DFT results

Compound; Case; Method; Remark; VRH bulk modulus [GPa]; Hill shear modulus, GH [GPa]
tetragonal ZrO₂:In,Ta (P42/nmc, 12.5% In and 12.5% Ta relative to all cations); zero pressure, one Zr₂₄In₄Ta₄O₆₄ SQS; r2SCAN+rVV10; not checked against measurements; 169; 55
orthorhombic Pca2_1 Hf₀.₅Zr₀.₅O₂ doped with Ge on 6.25% of the cation sites, with uncompensated vacancies on 1.56% of the O sites; zero pressure, one Hf₁₅Zr₁₅Ge₂O₆₃ SQS; PBEsol; not checked against measurements; 193; 95
polar orthorhombic HfO₂ (space group 29) with cation-site Dy at 12.5% and compensating O vacancies on 3.12% of the O sublattice; zero pressure, one Hf₂₈Dy₄O₆₂ SQS; r2SCAN; not checked against measurements; 206; 93
aluminum and gadolinium co-doped monoclinic HfO₂ (P21/c) on 3.12% and 3.12% of cation sites respectively, with 1.56% of O sites vacant for charge compensation; zero pressure, one Hf₃₀AlGdO₆₃ SQS; r2SCAN+rVV10; not checked against measurements; 190; 101
P21/c monoclinic phase of ZrO₂ with Y dopants on 6.25% of cation sites and Nb co-dopants on 6.25%; zero pressure, one Zr₂₈Y₂Nb₂O₆₄ SQS; r2SCAN+rVV10; not checked against measurements; 160; 90
polar orthorhombic Hf₀.₅Zr₀.₅O₂ (space group 29) with cation-site Al at 6.25% and compensating O vacancies on 1.56% of the O sublattice; zero pressure, one Hf₁₅Zr₁₅Al₂O₆₃ SQS; HSE06; not checked against measurements; 194; 90
tetragonal HfO₂:Sc,Nb (P42/nmc, 3.12% Sc and 3.12% Nb relative to all cations); zero pressure, one Hf₃₀ScNbO₆₄ SQS; r2SCAN+rVV10; not checked against measurements; 198; 63
undoped tetragonal Hf₀.₂₅Zr₀.₇₅O₂ (P42/nmc) with charge-uncompensated vacancies on 3.12% of O sites; zero pressure, one Zr₂₄Hf₈O₆₂ SQS; r2SCAN+rVV10; not checked against measurements; 196; 73
polar orthorhombic Hf₀.₅Zr₀.₅O₂ (space group 29) with cation-site Bi at 12.5% and compensating O vacancies on 3.12% of the O sublattice; zero pressure, one Hf₁₄Zr₁₄Bi₄O₆₂ SQS; LDA; not checked against measurements; 192; 87
polar orthorhombic (Pca21) Hf₀.₅Zr₀.₅O₂ with Nb on 6.25% of the cation sites and N on 3.12% of the anion sites; zero pressure, one Hf₁₅Zr₁₅Nb₂O₆₂N₂ SQS; r2SCAN+rVV10; not checked against measurements; 216; 114
tetragonal HfO₂:Gd,Nb (P42/nmc, 3.12% Gd and 3.12% Nb relative to all cations); zero pressure, one Hf₃₀GdNbO₆₄ SQS; r2SCAN+rVV10; not checked against measurements; 195; 57
polar orthorhombic (space group No. 29) ZrO₂ with Ce on 12.5% of cation sites, the dopants arranged to fill adjacent cation planes normal to c in turn; relaxed lattice, Zr₂₈Ce₄O₆₄ simulation cell; HSE06; not checked against measurements; 203; 98
polar orthorhombic (Pca21) ZrO2 with Y on 6.25% of the cation sites and compensating vacancies on 1.56% of the O sites, with the dopants filling adjacent cation planes in turn, normal to the polar phase's c axis; stress-free, Zr30Y2O63 cell; LDA; not checked against measurements; 228; 97
polar Pca2₁ ZrO₂ with cation-site fractions of 12.5% Y and 12.5% Nb; zero pressure, one Zr₂₄Y₄Nb₄O₆₄ SQS; r2SCAN+rVV10; not checked against measurements; 186; 100
polar orthorhombic ZrO₂ (space group 29) with cation-site Bi at 6.25% and compensating O vacancies on 1.56% of the O sublattice; zero pressure, one Zr₃₀Bi₂O₆₃ SQS; r2SCAN; not checked against measurements; 189; 96
Pca2_1 ZrO₂:(La,Si) with 12.5% La and 6.25% Si on the cation sublattice and 3.12% charge-compensating V_O on the O sublattice; zero pressure, one Zr₂₆La₄Si₂O₆₂ SQS; r2SCAN+rVV10; "not checked against measurements; the polar phase is strongly distorted"; 172; 71